compound & symmetry & system & method & result & experiment \\
\hline
K$_{2}$Ni$_{3}$Si$_{5}$O$_{14}$ & P$\bar{1}$ & - & PBE+U & lattice constant a 5.864 Å; lattice constant b 6.807 Å; lattice constant c 7.533 Å & - \\
AuAgO$_{8}$Br$_{2}$ & R3m & under an applied pressure of 1.5 GPa & PBE+D3(BJ) & lattice constant a 6.248 Å; lattice constant c 23.64 Å; density 3.693 g/cm³; mean distance to the nearest neighbour 1.758 Å; shortest distance from O to its first shell of neighbours 1.623 Å; longest distance from O to its first shell of neighbours 1.703 Å & - \\
Ti2CN & P3m1 & +1.2% uniaxial strain along [0001] & DFT (PBE) & lattice constant a 3.029 Å; lattice constant c 15.06 Å; density 5.070 g/cm³; mean distance to the nearest neighbour 2.138 Å; shortest distance from Ti to its first shell of neighbours 2.125 Å; longest distance from Ti to its first shell of neighbours 2.181 Å & - \\
WReSnSe$_{6}$ & Cm & - & PBE+D3(BJ) & lattice constant a 12.00 Å; lattice constant b 3.178 Å; lattice constant c 10.53 Å; density 8.298 g/cm³; mean distance to the nearest neighbour 2.578 Å; β of the conventional cell 106.3 ° & - \\
Pb2HfSnO6 & Pmm2 & +2% biaxial strain in the (010) plane & r2SCAN meta-GGA & lattice constant a 4.198 Å; lattice constant b 5.708 Å; lattice constant c 5.986 Å; density 9.349 g/cm³; mean distance to the nearest neighbour 2.116 Å; shortest distance from Hf to its first shell of neighbours 2.019 Å & - \\
BaCaSb$_{4}$O$_{12}$ & P$\bar{3}$1m & - & DFT (PBEsol) & lattice constant a 5.305 Å; lattice constant c 10.81 Å; density 5.398 g/cm³; mean distance to the nearest neighbour 2.066 Å; shortest distance from Sb to its first shell of neighbours 2.000 Å; longest distance from Sb to its first shell of neighbours 2.014 Å & - \\
CsHgBr$_{3}$ & Pm$\bar{3}$m & under an applied pressure of 0.5 GPa & DFT (PBE) & lattice constant a 5.641 Å; density 5.303 g/cm³; mean distance to the nearest neighbour 3.054 Å; shortest distance from Hg to another atom 2.820 Å & CsHgBr3 (perovskite, Pm-3m) at ambient pressure: a = 5.78 Å (cubic perovskite cell) \\
BiIn$_{2}$SbTe$_{6}$ & - & nanosheet, uniaxial Δa/a$_{0}$ = +1%, with a the shortest lattice vector & DFT (PBE) & lattice constant a 4.380 Å; lattice constant b 7.440 Å; mean distance to the nearest neighbour 2.998 Å; height between the outermost atoms 7.284 Å; shortest distance from Sb to its first shell of neighbours 2.951 Å; longest distance from Sb to its first shell of neighbours 3.266 Å & - \\
BiSbSe$_{3}$ & - & nanosheet & DFT (PBEsol) & lattice constant a 4.048 Å; mean distance to the nearest neighbour 2.844 Å; height between the outermost atoms 6.917 Å & - \\
NaScSn2O6 & I-42m & - & DFT (PBE) & lattice constant a 5.540 Å; lattice constant c 8.129 Å; density 5.344 g/cm³; mean distance to the nearest neighbour 2.132 Å & - \\
Ge2STe & Pm & - & DFT (PBE) & lattice constant a 4.351 Å; lattice constant b 4.007 Å; lattice constant c 5.993 Å; density 4.875 g/cm³; mean distance to the nearest neighbour 2.564 Å; β of the conventional cell 96.13 ° & - \\
AgCl & P63mc & - & DFT (PBEsol) & lattice constant a 4.196 Å; lattice constant c 6.670 Å; density 4.679 g/cm³; mean distance to the nearest neighbour 2.542 Å & AgCl (chlorargyrite, Fm-3m): density 5.571 g/cm³ (X-ray) \\
rhombohedral BFO & R3c & under biaxial strain of +1.5% in the (0001) plane & DFT (PBEsol) & lattice constant a 5.628 Å; lattice constant c 13.46 Å; density 8.438 g/cm³; mean distance to the nearest neighbour 2.019 Å; shortest distance from Bi to its first shell of neighbours 2.302 Å; longest distance from Bi to its first shell of neighbours 2.470 Å & unstrained BiFeO3 (R3c): density 8.37 g/cm³; unstrained BiFeO3 (rhombohedrally distorted perovskite R3c): a = 5.58, c = 13.9 Å \\
AlBNAs & P$\bar{6}$m2 & under biaxial strain of +1% in the (0001) plane & PBE+D3(BJ) & lattice constant a 3.289 Å; lattice constant c 6.596 Å; density 3.405 g/cm³; mean distance to the nearest neighbour 1.899 Å; shortest distance from Al to its first shell of neighbours 1.899 Å; longest distance from Al to its first shell of neighbours 1.899 Å & - \\
CaMgCuO3 & Imm2 & at 12 GPa & DFT (PBEsol) & lattice constant a 2.939 Å; lattice constant b 3.669 Å; lattice constant c 11.39 Å; density 4.756 g/cm³; mean distance to the nearest neighbour 1.939 Å; shortest distance from Cu to its first shell of neighbours 1.840 Å & - \\
TaMoC$_{2}$ & Imm2 & - & DFT (PBEsol) & lattice constant a 2.942 Å; lattice constant b 5.689 Å; lattice constant c 5.127 Å; density 11.64 g/cm³; mean distance to the nearest neighbour 2.184 Å & - \\
Mg$_{7}$ZnO$_{8}$ & Cmmm & - & DFT (PBEsol) & lattice constant a 5.964 Å; lattice constant b 8.438 Å; lattice constant c 5.964 Å; density 4.022 g/cm³; mean distance to the nearest neighbour 2.096 Å & - \\
GaSnN2 & R-3m & at 7.5 GPa & r2SCAN meta-GGA & lattice constant a 3.173 Å; lattice constant c 15.69 Å; density 7.886 g/cm³; mean distance to the nearest neighbour 2.212 Å; mean distance from the Ga site to its 6 nearest neighbours 2.171 Å & - \\
Si$_{3}$Ge$_{3}$N$_{8}$ & Pm & - & DFT (PBE) & lattice constant a 7.867 Å; lattice constant b 3.014 Å; lattice constant c 7.896 Å; density 4.230 g/cm³; mean distance to the nearest neighbour 1.771 Å; β of the conventional cell 119.7 ° & - \\
tantalum disilicide & Fddd & - & DFT (PBE) & lattice constant a 4.800 Å; lattice constant b 8.532 Å; lattice constant c 8.662 Å; density 8.881 g/cm³; mean distance to the nearest neighbour 2.548 Å & TaSi2 (hexagonal, P6222): density 9.14 g/cm³ (theoretical density) \\
ScCuMn$_{2}$S$_{4}$ & P4/mmm & under an applied pressure of 2 GPa & DFT (PBE) & lattice constant a 4.358 Å; lattice constant c 6.625 Å; density 4.574 g/cm³; mean distance to the nearest neighbour 2.333 Å; shortest distance from Sc to its first shell of neighbours 2.747 Å; longest distance from Sc to its first shell of neighbours 2.747 Å & - \\
ZrNbTi$_{2}$Si$_{4}$ & Pmmm & under an applied pressure of 2.5 GPa & r2SCAN meta-GGA & lattice constant a 3.646 Å; lattice constant b 4.472 Å; lattice constant c 7.570 Å; density 5.277 g/cm³; mean distance to the nearest neighbour 2.597 Å; mean distance from the Zr site to its 12 nearest neighbours 2.854 Å & - \\
Rh$_{2}$Co$_{2}$Pb$_{5}$ & Fmmm & - & DFT (PBE) & lattice constant a 5.689 Å; lattice constant b 9.734 Å; lattice constant c 26.88 Å & - \\
AlBN2 & Pmma & at 1.5 GPa & rev-vdW-DF2 & lattice constant a 6.468 Å; lattice constant b 2.744 Å; lattice constant c 5.013 Å; density 2.456 g/cm³; mean distance to the nearest neighbour 1.540 Å; shortest distance from N to its first shell of neighbours 1.435 Å & - \\
PbZn$_{3}$Se$_{2}$Te$_{2}$ & Cm & under biaxial strain of +2.4% in the (010) plane & DFT (PBEsol) & lattice constant a 15.86 Å; lattice constant b 4.099 Å; lattice constant c 7.407 Å; density 5.949 g/cm³; mean distance to the nearest neighbour 2.570 Å; shortest distance from Se to its first shell of neighbours 2.447 Å & - \\
zinc-blende gallium(III) phosphide & - & - & DFT (PBEsol) & lattice constant a 5.438 Å; density 4.159 g/cm³; mean distance to the nearest neighbour 2.355 Å & a = 5.451 Å (cubic, 300 K), density 4130 kg/m³ (cubic -43m) \\
BiSbTe & P3m1 & under uniaxial strain of +4.5% in the [1$\bar{1}$00] direction & DFT (PBEsol) & lattice constant a 4.507 Å; lattice constant c 17.18 Å; density 7.791 g/cm³; mean distance to the nearest neighbour 3.030 Å; shortest distance from Sb to its first shell of neighbours 2.988 Å; longest distance from Sb to its first shell of neighbours 3.199 Å & - \\
C14 HfFe$_{2}$ & - & under an applied pressure of 5 GPa & DFT (PBE) & lattice constant a 4.889 Å; lattice constant c 7.948 Å; density 11.72 g/cm³; mean distance to the nearest neighbour 2.567 Å; shortest distance from Fe to its first shell of neighbours 2.421 Å; longest distance from Fe to its first shell of neighbours 2.468 Å & HfFe2 (MgZn2 type (C14), P63/mmc) at ambient pressure: a = 4.978, c = 8.137 Å \\
GaAlSb$_{2}$ & R3m & under biaxial strain of -1% in the (0001) plane & DFT (PBEsol) & lattice constant a 4.300 Å; lattice constant c 21.39 Å; density 4.949 g/cm³; mean distance to the nearest neighbour 2.643 Å; shortest distance from Ga to its first shell of neighbours 2.639 Å; longest distance from Ga to its first shell of neighbours 2.646 Å & - \\
HfZr$_{3}$O$_{8}$ & Pmm2 & under biaxial strain of +1% in the (010) plane & DFT (PBE) & lattice constant a 3.653 Å; lattice constant b 7.176 Å; lattice constant c 5.331 Å; density 6.893 g/cm³; mean distance to the nearest neighbour 2.070 Å; shortest distance from O to its first shell of neighbours 2.062 Å & - \\
K$_{2}$TiMoS$_{6}$ & P4/mmm & under an applied pressure of 6 GPa & r2SCAN meta-GGA & lattice constant a 4.667 Å; lattice constant c 9.315 Å; density 3.392 g/cm³; mean distance to the nearest neighbour 2.514 Å; mean distance from the Ti site to its 6 nearest neighbours 2.338 Å & - \\
Hf3TiN4 & Pm-3m & -1.2% uniaxial strain along [111] & DFT (PBEsol) & lattice constant a 4.429 Å; density 12.22 g/cm³; mean distance to the nearest neighbour 2.215 Å; shortest distance from Hf to its first shell of neighbours 2.215 Å; longest distance from Hf to its first shell of neighbours 2.215 Å; mean transverse strain 0.378 % & - \\